Relaxed structures from a DFT study of Sb on C's site at the intrinsic stacking fault on (111) in C (Fd-3m)

They can include metastable forms, forms that only their symmetry keeps from distorting, and reference structures, such as a clean host or a free molecule. Many lattices were held, and may come from another functional. Learned potentials proposed many of the starting structures, and made any amorphous part.

A periodic cell with the fault and a point defect at one site (263 C and 1 Sb atoms), relaxed in r2SCAN:
264
Lattice="7.5537 -4.3611 0 0 8.7223 0 0 0 22.6721" pbc="T T T"
C 6.294 -2.18 1.497
C 0.002 0.001 1.494
C 2.518 0 1.499
C 5.034 0.001 1.494
C 7.553 0 1.497
C 1.259 2.18 1.499
C 3.777 2.18 1.499
C 6.296 2.181 1.497
C 2.518 4.359 1.494
C 5.037 4.361 1.497
C 1.259 6.54 1.497
C 3.777 6.54 1.497
C 5.036 -2.908 2.01
C 1.259 -0.727 2.008
C 3.777 -0.727 2.008
C 6.29 -0.724 2.004
C 0 1.453 2.008
C 2.518 1.453 2.013
C 5.036 1.453 2.008
C 1.259 3.634 2.008
C 3.777 3.634 2.008
C 6.3 3.637 2.005
C 0 5.814 2.01
C 2.518 5.809 2.004
C 5.036 -2.908 3.548
C 7.551 -2.905 3.544
C 3.776 -0.731 3.544
C 6.286 -0.722 3.537
C 5.039 1.456 3.544
C 1.255 3.635 3.544
C 3.781 3.635 3.544
C 6.304 3.639 3.537
C 0 5.814 3.548
C 2.518 5.804 3.537
C 1.26 7.991 3.544
C 2.518 1.453 3.554
C 7.536 -1.444 4.04
C 5.054 2.917 4.04
C 2.518 7.248 4.04
C 6.297 -3.632 4.059
C 5.032 -1.454 4.059
C 1.257 0.725 4.061
C 3.779 0.725 4.061
C 6.293 0.729 4.059
C 2.518 2.91 4.061
C 1.258 5.084 4.059
C 3.778 5.084 4.059
C 0.004 7.269 4.059
C 6.296 -3.627 5.602
C 5.03 -1.457 5.602
C 7.521 -1.435 5.559
C 1.246 0.719 5.602
C 3.79 0.719 5.602
C 6.294 0.734 5.602
C 2.518 2.922 5.601
C 5.069 2.926 5.56
C 1.254 5.084 5.602
C 3.783 5.084 5.602
C 2.518 7.231 5.56
C 0.007 7.265 5.602
C 6.279 -2.176 6.114
C 2.518 -0.07 6.067
C 5.04 -0.002 6.12
C 7.542 0.011 6.114
C 1.199 2.215 6.067
C 3.838 2.215 6.067
C 6.311 2.185 6.114
C 2.518 4.365 6.12
C 5.048 4.372 6.113
C 7.55 4.359 6.12
C 1.256 6.525 6.113
C 3.781 6.525 6.113
C 2.518 -0.317 7.561
C 0.985 2.339 7.561
C 4.052 2.339 7.561
C 6.243 -2.171 7.676
C 5.038 -0.001 7.667
C 7.519 0.04 7.676
C 6.348 2.19 7.676
C 2.518 4.363 7.667
C 5.071 4.401 7.676
C 7.552 4.36 7.667
C 1.242 6.491 7.676
C 3.795 6.491 7.676
C 5.036 -2.908 8.192
C 7.473 -2.886 8.181
C 3.799 -0.808 8.181
C 6.28 -0.718 8.196
Sb 2.518 1.454 8.186
C 5.118 1.476 8.181
C 6.31 3.643 8.196
C 1.2 3.694 8.181
C 3.837 3.694 8.181
C 0 5.815 8.192
C 2.518 5.797 8.196
C 1.238 7.914 8.181
C 5.036 -2.907 9.747
C 6.286 -0.722 9.747
C 6.305 3.639 9.747
C 0.001 5.815 9.747
C 2.518 5.804 9.747
C 7.544 -2.897 9.757
C 3.773 -0.742 9.757
C 5.047 1.465 9.757
C 1.245 3.638 9.757
C 3.792 3.638 9.757
C 1.264 7.981 9.757
C 2.519 1.454 10.065
C 6.294 -3.632 10.271
C 5.035 -1.457 10.271
C 7.545 -1.449 10.275
C 6.297 0.73 10.271
C 5.045 2.913 10.275
C 1.256 5.088 10.271
C 3.781 5.088 10.271
C 0.002 7.265 10.271
C 2.518 7.258 10.275
C 1.236 0.713 10.35
C 3.802 0.713 10.35
C 2.518 2.935 10.35
C 2.518 -1.454 11.844
C 5.039 -1.457 11.84
C 6.299 0.726 11.84
C 0 2.907 11.844
C 5.036 2.907 11.844
C 7.552 2.904 11.84
C 1.258 5.091 11.84
C 3.779 5.092 11.84
C 6.291 5.088 11.84
C 1.234 0.712 11.888
C 3.804 0.712 11.888
C 2.518 2.937 11.888
C 5.036 -2.907 12.361
C 7.543 -2.908 12.379
C 3.783 -0.736 12.379
C 6.296 -0.728 12.362
C 2.519 1.454 12.395
C 5.047 1.453 12.379
C 1.254 3.644 12.379
C 3.783 3.644 12.379
C 6.294 3.634 12.362
C 0.001 5.815 12.361
C 2.518 5.816 12.362
C 1.254 7.986 12.379
C 5.036 -2.908 13.925
C 7.549 -2.905 13.934
C 3.778 -0.733 13.934
C 6.294 -0.726 13.926
C 2.518 1.454 13.94
C 5.042 1.456 13.934
C 1.255 3.638 13.934
C 3.782 3.638 13.934
C 6.297 3.635 13.926
C 0.001 5.815 13.925
C 2.518 5.813 13.926
C 1.259 7.989 13.934
C 6.294 -3.634 14.445
C 5.037 -1.455 14.445
C 7.551 -1.452 14.447
C 1.257 0.725 14.449
C 3.78 0.725 14.449
C 6.297 0.727 14.445
C 2.518 2.91 14.449
C 5.039 2.909 14.447
C 1.259 5.089 14.445
C 3.778 5.089 14.445
C 0 7.267 14.445
C 2.518 7.265 14.447
C 5.037 -1.455 15.98
C 7.553 -1.453 15.981
C 1.258 0.726 15.982
C 3.779 0.726 15.982
C 6.296 0.726 15.98
C 2.518 2.909 15.982
C 5.037 2.908 15.981
C 1.259 5.089 15.98
C 3.777 5.089 15.98
C 6.294 5.087 15.98
C -0.001 7.268 15.98
C 2.518 7.267 15.981
C 3.778 -2.181 16.493
C 6.295 -2.181 16.493
C 2.518 -0.001 16.492
C 5.037 -0.001 16.492
C 1.259 2.181 16.492
C 3.778 2.181 16.492
C 6.295 2.18 16.493
C 0 4.361 16.493
C 2.518 4.362 16.492
C 5.036 4.361 16.493
C 1.259 6.541 16.493
C -0.001 8.722 16.492
C 3.777 -2.181 18.028
C 6.295 -2.181 18.028
C 0 -0.001 18.028
C 2.518 -0.001 18.028
C 5.037 -0.001 18.028
C 1.259 2.18 18.028
C 3.777 2.18 18.028
C 6.295 2.18 18.028
C 0 4.361 18.028
C 2.518 4.361 18.028
C 5.036 4.361 18.028
C 1.259 6.541 18.028
C 5.036 -2.908 18.539
C 1.259 -0.727 18.539
C 3.777 -0.727 18.539
C 6.295 -0.727 18.539
C 0 1.453 18.539
C 2.518 1.453 18.538
C 5.036 1.453 18.539
C 1.259 3.634 18.539
C 3.777 3.634 18.539
C 6.295 3.634 18.539
C 0 5.815 18.539
C 2.518 5.815 18.539
C 5.036 -2.908 20.075
C 1.259 -0.727 20.075
C 3.777 -0.727 20.075
C 6.295 -0.727 20.075
C 0 1.453 20.075
C 2.518 1.453 20.074
C 5.036 1.453 20.075
C 1.259 3.634 20.075
C 3.777 3.634 20.075
C 6.295 3.634 20.075
C 0 5.814 20.075
C 2.518 5.814 20.075
C 6.295 -3.635 20.586
C 2.518 -1.454 20.586
C 5.036 -1.454 20.586
C 1.26 0.727 20.585
C 3.777 0.727 20.585
C 6.295 0.727 20.586
C 0 2.907 20.586
C 2.518 2.907 20.585
C 5.036 2.907 20.586
C 1.259 5.088 20.586
C 3.777 5.087 20.586
C 0 7.268 20.586
C 6.295 -3.635 22.121
C 2.518 -1.454 22.122
C 5.036 -1.454 22.121
C 1.259 0.727 22.121
C 3.776 0.727 22.121
C 6.295 0.727 22.121
C 0 2.907 22.122
C 2.518 2.906 22.121
C 5.036 2.907 22.122
C 1.259 5.087 22.121
C 3.777 5.087 22.121
C 0 7.268 22.121
C 3.777 -2.181 22.633
C 6.294 -2.181 22.633
C 0.001 0 22.631
C 2.518 0 22.634
C 5.035 0 22.631
C 1.259 2.18 22.634
C 3.776 2.18 22.634
C 6.295 2.18 22.633
C 0 4.361 22.633
C 2.518 4.359 22.632
C 5.036 4.361 22.633
C 1.259 6.541 22.633

A periodic cell with the fault and a point defect at one site (263 C and 1 Sb atoms), relaxed in r2SCAN:
264
Lattice="7.5537 -4.3611 0 0 8.7223 0 0 0 22.6721" pbc="T T T"
C 2.518 -0.313 1.393
C 0.989 2.336 1.393
C 4.047 2.336 1.393
C 6.243 -2.172 1.507
C 5.038 -0.002 1.497
C 7.52 0.04 1.507
C 6.346 2.19 1.507
C 2.518 4.363 1.497
C 5.07 4.401 1.507
C 7.552 4.359 1.497
C 1.241 6.492 1.507
C 3.795 6.492 1.507
C 5.036 -2.908 2.023
C 7.473 -2.887 2.012
C 3.799 -0.808 2.012
C 6.28 -0.719 2.027
Sb 2.518 1.453 2.037
C 5.116 1.474 2.012
C 6.309 3.642 2.027
C 1.2 3.693 2.012
C 3.835 3.693 2.012
C 0 5.814 2.023
C 2.518 5.798 2.027
C 1.237 7.915 2.012
C 5.036 -2.908 3.581
C 7.543 -2.898 3.589
C 3.773 -0.741 3.589
C 6.286 -0.723 3.579
C 5.046 1.463 3.589
C 1.245 3.638 3.59
C 3.791 3.638 3.59
C 6.303 3.639 3.579
C 0 5.814 3.581
C 2.518 5.805 3.579
C 1.262 7.981 3.59
C 2.518 1.453 3.919
C 6.293 -3.634 4.101
C 5.036 -1.456 4.101
C 7.545 -1.449 4.102
C 6.297 0.727 4.101
C 5.045 2.912 4.102
C 1.257 5.089 4.101
C 3.779 5.089 4.101
C 0 7.266 4.101
C 2.518 7.258 4.102
C 1.231 0.71 4.182
C 3.805 0.71 4.182
C 2.518 2.939 4.182
C 5.038 -1.456 5.65
C 7.55 -1.452 5.65
C 6.298 0.726 5.65
C 5.04 2.909 5.65
C 7.552 2.905 5.65
C 1.258 5.09 5.65
C 3.778 5.09 5.65
C 6.292 5.087 5.65
C 2.518 7.264 5.65
C 1.229 0.709 5.697
C 3.807 0.709 5.696
C 2.518 2.941 5.696
C 3.779 -2.181 6.162
C 6.294 -2.183 6.162
C 2.518 -0.01 6.18
C 5.05 -0.009 6.186
C 1.251 2.185 6.18
C 3.785 2.185 6.18
C 6.296 2.178 6.162
C 0.001 4.362 6.162
C 2.518 4.377 6.186
C 5.035 4.362 6.162
C 7.539 4.352 6.186
C 1.257 6.541 6.162
C 3.778 -2.181 7.704
C 6.295 -2.182 7.704
C 2.518 -0.005 7.711
C 5.045 -0.006 7.715
C 1.255 2.182 7.711
C 3.781 2.182 7.711
C 6.295 2.179 7.704
C 0.001 4.361 7.704
C 2.518 4.371 7.715
C 5.035 4.361 7.704
C 7.545 4.355 7.715
C 1.258 6.542 7.704
C 5.036 -2.908 8.216
C 7.551 -2.909 8.221
C 3.78 -0.729 8.221
C 6.299 -0.73 8.222
C 2.518 1.453 8.218
C 5.039 1.452 8.221
C 1.259 3.637 8.221
C 3.778 3.637 8.221
C 6.291 3.632 8.222
C 0 5.814 8.216
C 2.518 5.819 8.222
C 1.257 7.993 8.221
C 5.036 -2.908 9.752
C 7.553 -2.908 9.754
C 3.778 -0.728 9.754
C 6.298 -0.729 9.755
C 2.519 1.453 9.753
C 5.038 1.453 9.754
C 1.259 3.635 9.754
C 3.778 3.635 9.754
C 6.293 3.632 9.755
C 0 5.814 9.752
C 2.518 5.817 9.755
C 1.258 7.994 9.755
C 2.518 -1.453 10.271
C 5.037 -1.455 10.27
C 1.259 0.726 10.269
C 3.778 0.726 10.269
C 6.296 0.726 10.27
C 0.001 2.907 10.271
C 2.518 2.908 10.269
C 5.036 2.907 10.271
C 1.259 5.089 10.27
C 3.777 5.089 10.27
C 6.294 5.087 10.27
C -0.001 7.268 10.27
C 6.295 -3.635 11.827
C 2.518 -1.454 11.828
C 5.037 -1.455 11.827
C 1.26 0.726 11.827
C 3.778 0.726 11.827
C 6.296 0.726 11.827
C 0.001 2.907 11.828
C 2.518 2.907 11.827
C 5.036 2.907 11.828
C 1.259 5.088 11.827
C 3.777 5.088 11.827
C 0 7.268 11.827
C 5.036 -2.908 12.347
C 1.259 -0.727 12.347
C 3.778 -0.727 12.347
C 6.295 -0.727 12.347
C 0.001 1.453 12.347
C 2.519 1.453 12.346
C 5.036 1.453 12.347
C 1.26 3.634 12.347
C 3.777 3.634 12.347
C 6.295 3.634 12.347
C 0 5.815 12.347
C 2.518 5.815 12.347
C 5.036 -2.908 13.904
C 1.259 -0.727 13.904
C 3.778 -0.727 13.905
C 6.296 -0.727 13.905
C 0.001 1.453 13.904
C 2.519 1.453 13.904
C 5.036 1.453 13.905
C 1.26 3.634 13.904
C 3.777 3.634 13.904
C 6.295 3.634 13.905
C 0.001 5.814 13.904
C 2.518 5.815 13.905
C 6.295 -3.635 14.42
C 2.518 -1.454 14.421
C 5.036 -1.454 14.42
C 1.26 0.727 14.42
C 3.777 0.727 14.42
C 6.295 0.726 14.42
C 0.001 2.907 14.421
C 2.519 2.907 14.42
C 5.036 2.907 14.421
C 1.259 5.088 14.42
C 3.777 5.088 14.42
C 0.001 7.268 14.42
C 6.295 -3.634 15.954
C 2.518 -1.454 15.955
C 5.036 -1.454 15.954
C 1.26 0.727 15.954
C 3.777 0.727 15.954
C 6.295 0.727 15.954
C 0.001 2.907 15.955
C 2.519 2.906 15.954
C 5.036 2.907 15.955
C 1.259 5.087 15.954
C 3.777 5.087 15.954
C 0.001 7.268 15.954
C 3.778 -2.181 16.466
C 6.295 -2.181 16.466
C 0.002 0 16.465
C 2.518 0 16.467
C 5.035 0 16.464
C 1.26 2.18 16.467
C 3.777 2.18 16.467
C 6.296 2.18 16.466
C 0 4.361 16.466
C 2.518 4.359 16.464
C 5.036 4.361 16.466
C 1.259 6.541 16.466
C 6.294 -2.18 18.001
C 0.002 0.001 17.998
C 2.518 0 18.003
C 5.034 0.001 17.998
C 7.553 0 18.001
C 1.26 2.18 18.003
C 3.777 2.18 18.003
C 6.296 2.181 18.001
C 2.518 4.359 17.998
C 5.037 4.361 18.001
C 1.259 6.54 18.001
C 3.777 6.54 18.001
C 5.036 -2.908 18.513
C 1.259 -0.727 18.512
C 3.777 -0.728 18.512
C 6.29 -0.725 18.509
C 0 1.454 18.512
C 2.518 1.453 18.517
C 5.036 1.453 18.512
C 1.259 3.634 18.512
C 3.777 3.634 18.512
C 6.3 3.637 18.509
C 0 5.814 18.513
C 2.518 5.809 18.509
C 7.551 -2.905 20.048
C 3.776 -0.731 20.048
C 6.286 -0.722 20.04
C 5.039 1.456 20.048
C 1.255 3.635 20.048
C 3.781 3.635 20.048
C 6.303 3.639 20.04
C 2.518 5.805 20.04
C 1.26 7.991 20.048
C 5.036 -2.908 20.051
C 2.518 1.453 20.057
C 0 5.814 20.051
C 7.537 -1.444 20.544
C 5.053 2.917 20.544
C 2.518 7.248 20.544
C 6.297 -3.632 20.562
C 5.032 -1.454 20.562
C 1.257 0.725 20.564
C 3.779 0.725 20.564
C 6.293 0.729 20.562
C 2.518 2.909 20.564
C 1.258 5.084 20.562
C 3.779 5.084 20.562
C 0.004 7.268 20.562
C 6.295 -3.628 22.104
C 5.03 -1.457 22.104
C 7.522 -1.436 22.064
C 1.246 0.719 22.105
C 3.789 0.719 22.105
C 6.294 0.733 22.104
C 2.518 2.922 22.105
C 5.067 2.925 22.064
C 1.253 5.084 22.104
C 3.782 5.084 22.104
C 2.518 7.231 22.064
C 0.006 7.265 22.104
C 6.28 -2.176 22.617
C 2.518 -0.068 22.572
C 5.039 -0.003 22.623
C 7.542 0.01 22.617
C 1.201 2.214 22.572
C 3.835 2.214 22.572
C 6.31 2.185 22.617
C 2.518 4.365 22.623
C 5.048 4.372 22.617
C 7.55 4.359 22.623
C 1.255 6.526 22.617
C 3.78 6.526 22.617

A periodic cell with the fault and a point defect at one site (263 C and 1 Sb atoms), relaxed in r2SCAN:
264
Lattice="7.5537 -4.3611 0 0 8.7223 0 0 0 22.6721" pbc="T T T"
C 3.769 -2.175 1.522
C 6.281 -2.176 1.533
C 2.529 0.01 1.533
C 5.036 0 1.525
C 1.274 2.185 1.533
C 3.786 2.186 1.522
C 6.299 2.167 1.534
C 0.001 4.352 1.522
C 2.518 4.361 1.525
C 5.026 4.372 1.533
C 1.256 6.528 1.533
C 0.001 0 1.863
C 5.027 -2.902 2.046
C 3.779 -0.725 2.044
C 6.293 -0.726 2.044
C 2.527 1.459 2.046
C 5.036 1.452 2.044
C 1.261 3.636 2.044
C 3.776 3.636 2.044
C 0.001 5.805 2.046
C 2.518 5.813 2.044
C 1.288 -0.743 2.126
C 0.001 1.487 2.126
C 6.267 3.618 2.126
C 5.032 -2.905 3.594
C 1.289 -0.744 3.64
C 3.78 -0.727 3.594
C 6.294 -0.724 3.594
C 0.001 1.488 3.64
C 2.522 1.456 3.594
C 5.034 1.452 3.594
C 1.26 3.637 3.594
C 3.775 3.634 3.594
C 6.265 3.617 3.64
C 0.001 5.811 3.594
C 2.52 5.813 3.594
C 6.287 -3.629 4.124
C 2.533 -1.462 4.13
C 5.037 -1.452 4.106
C 1.268 0.732 4.124
C 3.778 0.725 4.106
C 6.293 0.727 4.106
C 0.001 2.924 4.13
C 2.517 2.909 4.106
C 5.022 2.899 4.13
C 1.261 5.088 4.106
C 3.776 5.086 4.106
C 0 7.259 4.124
C 5.037 -1.453 5.648
C 3.777 0.726 5.648
C 6.295 0.727 5.648
C 2.518 2.908 5.648
C 1.26 5.088 5.648
C 3.777 5.087 5.648
C 6.291 -3.632 5.655
C 2.527 -1.459 5.659
C 1.263 0.729 5.656
C 0.001 2.918 5.659
C 5.027 2.902 5.659
C 0.001 7.264 5.655
C 3.781 -2.183 6.166
C 6.295 -2.177 6.165
C 0 0 6.162
C 2.522 -0.001 6.165
C 5.036 0 6.16
C 1.26 2.184 6.165
C 3.774 2.179 6.166
C 6.293 2.179 6.165
C 0 4.366 6.166
C 2.518 4.361 6.16
C 5.033 4.36 6.165
C 1.262 6.54 6.165
C 3.78 -2.182 7.701
C 6.295 -2.179 7.7
C 0 0 7.698
C 2.52 0 7.7
C 5.036 0 7.698
C 1.26 2.182 7.7
C 3.775 2.179 7.701
C 6.294 2.18 7.7
C 0 4.364 7.701
C 2.518 4.361 7.698
C 5.035 4.361 7.7
C 1.26 6.541 7.7
C 5.037 -2.908 8.213
C 1.26 -0.727 8.21
C 3.778 -0.727 8.211
C 6.295 -0.726 8.211
C 0 1.454 8.211
C 2.518 1.454 8.213
C 5.035 1.453 8.211
C 1.259 3.635 8.211
C 3.776 3.634 8.211
C 6.295 3.634 8.21
C 0 5.815 8.213
C 2.519 5.814 8.211
C 5.037 -2.908 9.746
C 1.26 -0.727 9.745
C 3.778 -0.727 9.746
C 6.295 -0.726 9.746
C 0.001 1.454 9.745
C 2.518 1.453 9.746
C 5.036 1.453 9.746
C 1.259 3.635 9.746
C 3.777 3.634 9.746
C 6.295 3.634 9.745
C 0 5.815 9.746
C 2.519 5.814 9.746
C 6.295 -3.634 10.261
C 2.519 -1.454 10.261
C 5.036 -1.454 10.262
C 1.259 0.727 10.261
C 3.777 0.727 10.262
C 6.295 0.727 10.262
C 0 2.907 10.261
C 2.518 2.907 10.262
C 5.036 2.907 10.261
C 1.259 5.088 10.262
C 3.777 5.088 10.262
C 0.001 7.268 10.261
C 6.295 -3.635 11.819
C 2.519 -1.454 11.819
C 5.036 -1.454 11.819
C 1.259 0.727 11.819
C 3.777 0.727 11.819
C 6.295 0.727 11.819
C 0 2.907 11.819
C 2.518 2.907 11.819
C 5.036 2.907 11.819
C 1.259 5.088 11.819
C 3.777 5.088 11.819
C 0.001 7.268 11.819
C 5.037 -2.908 12.339
C 1.259 -0.727 12.338
C 3.777 -0.727 12.339
C 6.295 -0.727 12.339
C 0.001 1.453 12.338
C 2.518 1.454 12.339
C 5.036 1.454 12.339
C 1.259 3.634 12.339
C 3.777 3.634 12.339
C 6.296 3.634 12.338
C 0 5.815 12.339
C 2.518 5.815 12.339
C 5.037 -2.907 13.897
C 1.259 -0.727 13.895
C 3.777 -0.727 13.896
C 6.295 -0.727 13.896
C 0 1.453 13.895
C 2.518 1.454 13.896
C 5.036 1.454 13.896
C 1.259 3.634 13.896
C 3.778 3.634 13.896
C 6.296 3.634 13.895
C 0 5.815 13.896
C 2.518 5.815 13.896
C 6.296 -3.635 14.412
C 2.517 -1.453 14.41
C 5.036 -1.453 14.412
C 1.259 0.726 14.412
C 3.778 0.727 14.412
C 6.295 0.727 14.412
C 0.001 2.906 14.41
C 2.519 2.908 14.412
C 5.037 2.908 14.41
C 1.26 5.088 14.412
C 3.777 5.088 14.412
C 0 7.269 14.412
C 6.295 -3.634 15.947
C 2.517 -1.453 15.943
C 5.035 -1.453 15.945
C 1.259 0.727 15.947
C 3.778 0.728 15.946
C 6.295 0.726 15.945
C 0.001 2.905 15.943
C 2.52 2.908 15.945
C 5.038 2.909 15.943
C 1.259 5.087 15.946
C 3.776 5.089 15.946
C 0.001 7.269 15.947
C 3.773 -2.178 16.453
C 6.295 -2.181 16.456
C 0.001 0 16.461
C 2.518 0 16.456
C 5.036 0 16.458
C 1.26 2.181 16.456
C 3.782 2.183 16.453
C 6.295 2.181 16.456
C 0.001 4.356 16.453
C 2.518 4.361 16.458
C 5.036 4.361 16.457
C 1.259 6.542 16.456
C 3.769 -2.176 17.984
C 6.292 -2.179 17.992
C 0.001 0 18.001
C 2.522 0.003 17.992
C 5.036 0 17.995
C 1.263 2.182 17.992
C 3.786 2.186 17.984
C 6.296 2.177 17.992
C 0.001 4.351 17.984
C 2.518 4.361 17.995
C 5.033 4.364 17.992
C 1.259 6.538 17.992
C 5.019 -2.897 18.488
C 1.262 -0.728 18.508
C 3.775 -0.724 18.506
C 6.294 -0.73 18.506
C 0.001 1.456 18.508
C 2.536 1.464 18.488
C 5.04 1.454 18.506
C 1.261 3.631 18.506
C 3.779 3.637 18.506
C 6.293 3.633 18.508
C 0.001 5.795 18.488
C 2.515 5.815 18.506
C 5.005 -2.889 20.008
C 1.272 -0.734 20.049
C 3.777 -0.72 20.048
C 6.29 -0.73 20.048
C 0.001 1.469 20.049
C 2.55 1.472 20.008
C 5.042 1.451 20.048
C 1.265 3.631 20.048
C 3.778 3.641 20.048
C 6.283 3.627 20.048
C 0.001 5.778 20.008
C 2.512 5.812 20.048
C 6.237 -3.6 20.516
C 1.318 0.761 20.516
C 0.001 7.201 20.515
C 2.522 -1.456 20.567
C 5.025 -1.443 20.561
C 3.793 0.732 20.561
C 6.292 0.712 20.561
C 0.001 2.912 20.567
C 2.53 2.918 20.561
C 5.033 2.906 20.567
C 1.263 5.073 20.561
C 3.762 5.093 20.561
C 6.025 -3.478 22.009
C 1.53 0.883 22.009
C 0.001 6.957 22.009
C 2.521 -1.455 22.113
C 5.002 -1.414 22.122
C 3.829 0.736 22.122
C 6.278 0.677 22.122
C 0 2.91 22.113
C 2.552 2.948 22.122
C 5.034 2.906 22.113
C 1.277 5.039 22.122
C 3.726 5.098 22.122
C 3.763 -2.172 22.642
C 6.237 -2.121 22.628
C 2.599 0.021 22.628
C 5.036 0 22.639
C 6.273 2.1 22.628
C 1.318 2.24 22.628
C 3.792 2.189 22.642
C 0.001 4.345 22.643
C 2.519 4.361 22.639
C 4.956 4.383 22.628
C 1.281 6.461 22.628
Sb 0.001 0 22.654
